{"compound": "Sn₂WMo₂S₁₀", "space_group": "Cm", "system": "2D slab, number of layers: 1", "method": "GAM", "calculated smallest direct gap [eV]": 0.478}
{"compound": "BaSrIn₂Al₂Te₈", "space_group": "P422", "method": "r2SCAN meta-GGA", "calculated band gap [eV]": 1.24}
{"compound": "Y3TiGa12", "space_group": "P4/mmm", "system": "neutral Ti-on-Y antisite (site 1 of 2), 32-atom cell", "method": "r2SCAN meta-GGA", "density of states within about 0.4 eV of the Fermi level [states/eV per atom]": 0.401}
{"compound": "CuAuAgIn₂", "space_group": "P3m1", "method": "r2SCAN meta-GGA", "remark": "doubtful", "density of states within about 0.4 eV of the Fermi level [states/eV per atom]": 0.240}